DFT results

* adsorbed HCOOH on the iridium (211) surface already bearing 1.6 methylcyclopentadienyl groups per square nanometer, surface cell area 1.82 nm²: rev-vdW-DF2 adsorbate net charge from Bader charge analysis -0.03 e, Δφ on adsorption -0.23 eV, maximum harmonic vibrational wavenumber of the adsorbate 3014 cm^-1
* F-terminated m-ZrO2(-111) (18.0 F nm⁻²), reaction Zr* + 4 F* + 4 H2O(g) → Zr vacancy + Zr(OH)4(g) + 4 HF(g) at a top Zr atom (originally bonded to 6 F; already out on the surface, 6.4 Å from its lattice site), on a reconstructed surface, cell area 1.33 nm²: rev-vdW-DF2//r²SCAN+rVV10 (remark: r2SCAN+rVV10 missed its lab check on which materials etch; the surface has many rebuilt forms, and lower ones may exist; the surface is metastable, as it has a lower form) ΔE_overall per atom removed 4.31 eV
* tetragonal SrTiO3 (space group I4/mcm), Ru on Ti's site, net spin 1 μB at charge -1 and 0 μB at charge -2: HISS (remark: depends on the cell's size; may include a distortion of the host itself; such values missed their lab check) vertical electron photoionization energy of the defect in charge state -2 1.46 eV, vertical luminescence energy for valence-band hole capture, initial defect charge -2 2.60 eV
* cubic yttrium oxide, Sb_{Y} defect, at the Y site with 6 O neighbors (average distance 2.28 Å), spin moment 1 μB in the +1 charge state and 0 μB in the 0 charge state: r2SCAN meta-GGA (remark: one charge is never the lowest (negative U); the host also self-traps holes; such barriers missed their lab check, and real ones can be far lower) ΔEb for hole capture, q = 0 (classical, from potential energy curves along the configuration coordinate) 0.14 eV, Marcus barrier for valence-band hole capture by the 0 charge state 0.09 eV
* AlSc (space group Pm-3m), bound S–vacancy pair, with the vacancy on the Al site,: r2SCAN meta-GGA (remark: not checked against measurements) log10 of the vacancy-to-host-atom ratio at which half of the sulfur is trapped at 100 °C -20.7, log10 of the vacancy-to-host-atom ratio at which half of the sulfur is trapped at 400 °C -11.9, log10 of the vacancy-to-host-atom ratio at which half of the sulfur is trapped at 800 °C -7.8
* rhodium silicide (space group Pnma), In_{Si} defect: optB86b-vdW on r²SCAN geometries (remark: not checked against measurements) defect formation energy of dissolved In, chemical potentials fixed by bulk In and bulk Si 1.86 eV
* indium antimonide-I, Re_{In} defect: r²SCAN+rVV10 shortest Re–Sb bond length, q = +1 2.60 Å, Re displacement from the ideal lattice site, charge state +1 0.05 Å, shortest Re–Sb bond length, q = 0 2.60 Å, Re displacement from the ideal lattice site, charge state 0 0.05 Å
* SnS-type single-layer SnGeSSe (top sublayer Ge + Se, bottom sublayer Sn + S), concerted switching of the whole cell at fixed lattice vectors, s the path length through all atomic coordinates: r²SCAN+rVV10 (remark: not checked against measurements) energy difference ΔE from the initial state, evaluated at s = 0.17 Å 36.2 meV per 4-atom cell, energy difference ΔE from the initial state, evaluated at s = 0.41 Å 169.4 meV per 4-atom cell, energy difference ΔE from the initial state, evaluated at s = 0.63 Å 177.6 meV per 4-atom cell, energy difference ΔE from the initial state, evaluated at s = 0.81 Å 151.2 meV per 4-atom cell, energy difference ΔE from the initial state, evaluated at s = 1.01 Å 196.9 meV per 4-atom cell, energy difference ΔE from the initial state, evaluated at s = 1.21 Å 253.7 meV per 4-atom cell
* isolated Ti adatom on Zr(0001) at an A step (square microfacet): RPBE (remark: the same calculation in r2SCAN+rVV10 missed its lab check on barriers; the program warned about an electronic state; functionals disagree on its spin; the slab's magnetism may be an artefact) edge-diffusion activation barrier at the lower step edge (hop mechanism) 0.385 eV
* polar Pca2₁ phase of HfO2 with 3.12 cat.% Sr and 3.12 cat.% W, cell relaxed to zero stress, single Hf30SrWO64 SQS, all units switched together via the tetragonal structure: DFT (PBEsol) (remark: not checked against measurements; probably an upper bound; the tetragonal structure is distorted) polarization reversal barrier 60.1 meV per formula unit
* the reaction TiBr4* → TiBr3* + Br* on Al-terminated γ-TiAl(110) precovered with 8.8 H per nm², 1.37 nm² cell: rev-vdW-DF2 Ti-Br bond length in the transition state (breaking bond) 3.57 Å, abs(ν_imag) at the TS, rigid slab 10 cm^-1, q_Bader(ads) at the TS -1.66 e, ZPE(TS) − ZPE(reactant state) -0.01 eV
* Ti2N (space group P42/mnm), Nb on Ti's site, rich limits set by the pure elements or spontaneous vacancies, ignoring other compounds: PBEsol on r²SCAN geometries (remark: not checked against measurements) solution energy of Nb under Ti-rich conditions, relative to bulk Nb 0.68 eV, solution energy of Nb under N-rich conditions, relative to bulk Nb -1.53 eV
* water-induced Si–Ge bond scission in aqueous Si(GeH3)(SiH3)(OH)-GeH3 (a molecular model of SiGe), 3 additional explicit water molecules, pure water, direct pathway without an adduct: r²SCAN-D4/SMD//B3LYP-D4 (remark: this method missed its lab check; ωB97M-V's barriers for Ge and SiGe are far above those from measured etch rates) Gibbs energy of activation at 25 °C taken as the largest increase from the reactants or any preceding minimum 77.3 kJ mol⁻¹, per-bond log10 TST rate (rate in s⁻¹) in water alone at T = 25 °C -0.8
* low quartz (silica), B_{Si}–P_{Si} pair, net spin moment: 1 μB for charge -1, 0 μB for charge -2, metastable defect configuration for charge -1: DD-r²SCAN + one-dimensional multiphonon theory with HSE06 coupling (remark: one charge is never the lowest (negative U); the pair isn't bound at some charges; one vibration describes it poorly; the repulsion is overstated; such values missed their lab check badly, and real capture can be far faster) direct multiphonon electron capture cross-section at room temperature, charge state -1 5e-19 cm²
* reaction AlH3(N(CH3)3)* → AlH2(N(CH3)3)* + H* on Al-terminated θ-CuAl2(001) precovered with 2.2 Me-amd per nm², 1.83 nm² cell, Me-amd: N,N'-dimethylacetamidinate: r²SCAN+rVV10//rev-vdW-DF2 (remark: the same calculation in rev-vdW-DF2 missed its lab check on clean surfaces' barriers; the layer has a lower arrangement that the search missed; the layer rearranges into a higher form than its reference, and a lower one may exist; the clean surface's cell may differ in width) TS energy shift, covered minus clean surface, gas-referenced 0.78 eV
* As substituting for Si at the coincidence interface of Si-terminated NiSi2(111) with Si-terminated 3C-SiC(111), one solute atom per 1.13 nm², matched at 9:13 surface cells, rotated by 13.9°, SiC strained by 2.9% and 2.9%: RPBE (remark: the same calculation in r2SCAN missed its lab check; an idealized interface, with no sites tried inside the SiC; the conductor would break within itself first; includes a transfer of charge that parted faces wouldn't have) Rice-Wang change in work of separation per solute atom, solute on the SiC fracture surface (negative if embrittling) -1.83 eV